Simulation summary

We ran rev-vdW-DF2//r2SCAN+rVV10 on the reaction Br(g) → Br(surface) on Mo(100) + 10.1 Br/nm² (adsorbed on the bare surface) (A = 0.79 nm² per surface cell) (remark: r2SCAN+rVV10 missed its lab check; r2SCAN+rVV10's magnetism here may be an artefact) and found that its mean reaction energy (from zero up to this coverage) is -3.66 eV. We ran r²SCAN on an O atom (bonded to 2 Ga and 1 Zn; 3.08 Å from the defect) at interstitial H (charge -1; as a hydroxyl; nearest metals Ga at 2.3 Å, Ga at 2.4 Å, Ga at 2.6 Å, Ga at 2.7 Å and Zn at 3.1 Å) in a-Ga-Zn-O (cation ratio Ga:Zn = 5:1) (remark: not checked against measurements; a learned potential made the glass; metals trap two of the electrons; without the cell's charged background, about 0.2 eV higher per unit of positive charge; with the core hole its sign may differ) and found that its initial-state O 1s binding-energy shift (relative to its element's mean in the defect-free film) is -0.01 eV and its initial-state O 1s binding-energy shift (relative to the same atom without the defect) is 0.01 eV. When the reaction Rh(acac)(cod)* → Rh(acac)* + cod* on Rh(211) precovered with 5.6 CH3 per nm² (1.78 nm² cell, acac: acetylacetonate, cod: 1,5-cyclooctadiene) is calculated with RPBE//rev-vdW-DF2 (remark: the layer rearranges into a higher form than its reference, and a lower one may exist; a lower path may have been missed; DFT didn't follow the whole path), the energy of the transition state relative to the gas-phase reactant is 6.53 eV. When a Zn atom (neighbours O at 1.96, 1.98 and 2.00 Å; H at 1.64 Å; nearest metal Zn at 3.05 Å; 1.64 Å from the defect) at interstitial H (charge -1; as H on metal; nearest metals Zn at 1.6 Å, Zn at 1.8 Å, Zn at 3.0 Å, Zn at 3.6 Å and Ga at 3.7 Å) in amorphous In-Ga-Zn oxide (In:Ga:Zn = 3:1:2) is calculated with HSE06 ΔSCF on r2SCAN geometries (remark: not checked against measurements; a learned potential made the glass; usually not the lowest form at this charge; includes a lasting rearrangement of the glass; without the cell's charged background, about 0.2 eV higher per unit of positive charge), the core-level Zn 2p binding-energy shift (relative to its element's mean in the defect-free film) is 0.07 eV. We ran r²SCAN on an O atom (of a hydroxyl; neighbours Ga at 1.87 Å (which has 4 O), Zn at 2.10 Å (5 O); H at 0.985 Å; 0.98 Å from the defect) at interstitial H (charge +1; as a hydroxyl; nearest metals Ga at 2.4 Å, Ga at 2.8 Å, Ga at 2.8 Å, Zn at 2.8 Å and Ga at 2.9 Å) in amorphous In-Ga-Zn oxide (In:Ga:Zn = 1:2:1) (remark: not checked against measurements; a learned potential made the glass; includes a lasting rearrangement of the glass; without the cell's charged background, about 0.2 eV higher per unit of positive charge; with the core hole its sign may differ) and found that its initial-state O 1s binding-energy shift (relative to its element's mean in the defect-free film) is 0.53 eV and its initial-state O 1s binding-energy shift (relative to the same atom without the defect) is 1.26 eV. We ran HISS on the point defect Cr_Ti in tetragonal strontium titanate (I4/mcm) (N↑ − N↓ equivalent to 2 μB at q = 0 and 3 μB at q = -1) (remark: the carrier changes its orbital on the way; depends on the cell's size; may include a distortion of the host itself; such barriers missed their lab check, and real ones can be far lower) and found that its classical capture barrier from the configuration-coordinate curves (electron capture at charge 0) is 0.33 eV, its Marcus capture barrier (electron capture at charge 0) is 0.41 eV and its Marcus capture barrier (hole capture at charge -1) is 0.00 eV. We ran HSE06 on r2SCAN geometries on an O atom (bonded to 1 Ga and 2 Zn at 1.82 to 2.00 Å) in amorphous Ga-Zn oxide (Ga:Zn = 2:1) (defect-free, quenched sample 7) (remark: such values missed their lab check; a learned potential made the glass) and found that its quadrupole coupling C_Q of ¹⁷O is -3.82 MHz. When Ga on Al's site next to Li on Al's site in wurtzite AlN (P63mc) (charge 0, spin 1, about Cs symmetry, nucleus: Al with 4 N at 1.86 to 1.89 Å, 1.89 Å from the atom with the most spin, mean of 2 alike) is calculated with r2SCAN on HSE06 geometries (remark: the isotropic part lacks core polarization), the isotropic ²⁷Al hyperfine coupling a is -13.8 MHz and the axial ²⁷Al hyperfine coupling b (A∥ = a + 2b) is 0.46 MHz. When SiH2Cl2 on bare t-W2N(001) (β-Mo2N structure type) (molecular adsorption, coverage 0.68 nm⁻²) is calculated with rev-vdW-DF2 (remark: the surface is metastable, as it has a lower form; at best metastable, as a reacted form is lower in r2SCAN+rVV10), the shortest bond from adsorbate Cl to surface W is 2.64 Å. When interstitial O near the interface of amorphous ZrO2 on amorphous Al2O3 (0.2 Å into the amorphous Al2O3 from interface 2, bonded to 1 Al + 1 O + 2 Zr at charge 0, bonded to 1 Al + 2 Zr at charge -2) is calculated with HSE (remark: one site in one model; not converged with the cell's size; this method missed its lab check; includes rebonding), the mass-weighted displacement ΔQ between the charge states (0/-2) is 10.8 amu^½ Å. We ran r2SCAN on r2SCAN+rVV10 geometries on an N atom (bonded to 2 H and C, and to Ru of the surface) of intact adsorbed MeNH2 on Ru(0001) with 1 ML of H in fcc sites (surface coverage 0.99 nm⁻²) and found that its Bader charge of N (ground state) is -1.15 e, its Bader charge of N (with the core hole, counting its charge) is -1.25 e and its adsorbate's gain of Bader electrons with the core hole (which overstates the charge transfer) is 0.37. We ran r²SCAN on the F_O–Hf_Al pair in sapphire (alumina) (most stable geometry for each charge state) (remark: not checked against measurements) and found that its relaxation volume (charge 0) is 18.0 Å³, its slope of the formation energy with tensile biaxial strain in the (001) plane (charge 0) is -535 meV/%, its slope of the formation energy with tensile strain under uniaxial stress along [100] (charge 0, minimum over orientations) is -198 meV/% and its slope of the formation energy with tensile strain under uniaxial stress along [100] (charge 0, maximum over orientations) is -171 meV/%. When the ligand redistribution AlH(CH3)2(g) + SiF4(g) → AlH(CH3)F(g) + SiF3CH3(g) is calculated with transition-state theory with Eckart tunneling on CCSD(T)//ωB97X-D3(BJ) (remark: not checked against measurements), the log10 of the rate constant in cm³ molecule⁻¹ s⁻¹ (100 °C, high-pressure limit) is -21.0, the log10 of the rate constant in cm³ molecule⁻¹ s⁻¹ (200 °C, high-pressure limit) is -19.7, the log10 of the rate constant in cm³ molecule⁻¹ s⁻¹ (300 °C, high-pressure limit) is -18.7 and the log10 of the rate constant in cm³ molecule⁻¹ s⁻¹ (400 °C, high-pressure limit) is -18.1. We ran r²SCAN on InGaZnO4 (R3m) doped with tin to 4.9×10²⁰ atoms/cm³ (4% of the zinc sites) (Ga/Zn layer-ordered crystal, periodic neutral dopants, pristine r2SCAN cell, no SOC) (remark: not checked against measurements) and found that its spectral weight kept by the unfolded band (at the Fermi surface) is 64 %, its share of the band on Sn (at the Fermi surface) is 7.3 % and its share of the band on the replaced atom before doping (at the Fermi surface) is 0.3 %. We ran r²SCAN on Co hopping between interstitial positions in cubic calcium fluoride (path: the lowest for long-range travel, charge +1) (remark: not checked against measurements) and found that its migration barrier is 1.81 eV and its migration volume (positive if pressure raises the barrier) is 14.3 Å³. When Cr diffusion via vacancies in dinickel silicide (Pnma) (at a Ni lattice site with a paired Ni vacancy, cell axes ordered b < a < c) is calculated with r²SCAN, the Bader charge of Cr (at the transition state) is 0.63 e, the magnetic moment of Cr (at the transition state) is 2.43 μB, the relaxation volume (at the transition state) is 2.7 Å³, the shortest Cr-Si distance (at the transition state) is 2.30 Å and the shortest Cr-Ni distance (at the transition state) is 2.54 Å. When interstitial H next to interstitial O in beta-Ga2O3 (C2/m) (net spin 0 μB at charge +1 and 1 μB at charge 0) is calculated with HSE (remark: a lower electronic state was found; one charge is never the lowest (negative U); one vibration describes it poorly; from an extrapolated curve; such barriers missed their lab check, and real ones can be far lower), the classical capture barrier from the configuration-coordinate curves (electron capture at charge +1) is 0.87 eV and the Marcus capture barrier (electron capture at charge +1) is 0.60 eV. We ran r²SCAN on an O atom (bonded to 4 In; 3.32 Å from the defect) at an O vacancy holding one H (charge +1; as H on metal; the missing O was bonded to 4 In; nearest metals In at 2.2 Å, In at 2.3 Å, In at 2.3 Å, In at 2.6 Å and In at 3.9 Å) in amorphous In2O3 (a-In2O3) (remark: not checked against measurements; a learned potential made the glass; without the cell's charged background, about 0.2 eV higher per unit of positive charge; with the core hole its sign may differ) and found that its initial-state O 1s binding-energy shift (relative to its element's mean in the defect-free film) is 0.45 eV and its initial-state O 1s binding-energy shift (relative to the same atom without the defect) is 0.20 eV. We ran r²SCAN on Ru interstitial in a-GeO2 (defect charge 0, ensemble average over cells) (remark: a learned potential made the glass) and found that its Bader charge of Ru (at the start of migration) is 0.90 e, its net spin moment (at the start of migration) is 2 μB, its distance from Ru to its nearest atom (at the start of migration) is 1.88 Å and its strain energy of the glass (at the start of migration) is 7.79 eV. When the reaction N-SiH2(NHtBu)* + NH2 → N-SiH(NHtBu)* + NH3 (hydrogen abstraction by a radical; following N-H* + SiH2(NHtBu)2 → N-SiH2(NHtBu)* + tBuNH2; the grafted Si is bonded to one NH of the surface) on β-Si3N4(0001) surface with 6.0 NH2/nm² and 6.0 NH/nm² (lateral cell size 1.50 nm²) is calculated with transition-state theory on r2SCAN+rVV10 (remark: not checked against measurements), the log10 of the rate constant of crossing the barrier in s⁻¹ (from the adsorbed state, 400 °C) is 11.7. We ran rev-vdW-DF2 on the reaction CH3* → CH2* + H* on Si-terminated PtSi(011) (axes b < a < c) precovered with 3.8 CH3 per nm² (lateral cell area: 1.58 nm²) (remark: not checked against measurements) and found that its reaction energy (each species adsorbed separately) is 0.73 eV. When the reaction Al-O + HCl → Al-Cl + H-O of one molecule with one Al-O bond in amorphous HfAl2O5 (at one 1.85 Å bond picked as typical, with the attacked Al bonded to 4 O, and the leaving O to 3 Al at angles of 119° and 121° to the bond) is calculated with r2SCAN+rVV10 (remark: this method missed its lab check on reaction energies; a learned potential made the glass; other bonds change too; the search is unsure in glasses with a metal; the molecule falls apart with no barrier; includes a lasting rearrangement of the glass), the free energy of reaction (each gas at 1 bar, 25 °C) is 2.33 eV, the free energy of reaction (each gas at 1 bar, 400 °C) is 2.94 eV and the free energy of reaction (each gas at 1 bar, 900 °C) is 3.72 eV. We ran PBE0-D3(BJ)//ωB97X-D3(BJ) on the gas-phase ligand exchange MoOCl4 + Al(N(CH3)2)3 → MoO(N(CH3)2)Cl3 + Al(N(CH3)2)2Cl (remark: not checked against measurements) and found that its reaction enthalpy at 298 K is -125.6 kJ/mol. When a Zn atom (bonded to 4 O at 1.92 to 1.98 Å) in a-Ga-Zn-O (cation ratio Ga:Zn = 1:1) (quenched sample no. 8, free of defects) is calculated with HSE06 on r2SCAN geometries (remark: such values missed their lab check; a learned potential made the glass), the quadrupole coupling C_Q of ⁶⁷Zn is 14.2 MHz.